DFT results

1. Si(001)–SiO<sub>2</sub> interface model 3, Si atom (bonded to 4 Si at 2.35 to 2.36 Å; 8.8 Å into the Si from the interface) in a stack: HSE06 (remark: one small model of the interface) silicon partial atomic charge (IAO scheme, ground state) 0.00 e
2. nitrided SiO<sub>2</sub>/4H-SiC(11-20), Si atom (bonded to 1 O at 1.65 Å, 1 N at 1.79 Å and 2 C at 1.80 to 1.92 Å; 1.8 Å from the defect's centre; 0.7 Å into the 4H-SiC from the interface) at a C dangling bond (backed by three Si) (charge -1; 0.7 Å into the 4H-SiC from the interface) in a stack: HSE06 (remark: one small model of the interface) silicon partial atomic charge (IAO scheme, ground state) 1.35 e